First-principles data

Y2CrPt3Ge4 in #115 | DFT (r2SCAN) | bare plasma frequency ωpl 3.48 eV | rms band velocity at the Fermi level 5.16 ×10⁵ m/s | electrical resistivity times electron MFP 22.6 ×10⁻¹⁶ Ω m² | minimum plasma energy ħω_p 1.59 eV | Drude plasma energy (maximum over directions) 4.11 eV | product of resistivity and electron mean free path along the most favourable axis 16.4 ×10⁻¹⁶ Ω m²